First-principles data

Formula & System & Theory & Remark & Cleavage work within the tungsten, leaving the interfacial tungsten layer attached [J/m^2] \\
\hline
coincidence interface of W(110) with Al-terminated α-Al2O3(0001) & matched at 11:4 surface cells, rotated by 7.1°, Al2O3 strained by 3% and -3.4% & DFT (PBEsol) & not checked against measurements; an idealized interface; the partner is strained, as a thick film wouldn't be; its electronic or magnetic state is unsure & 7.03 \\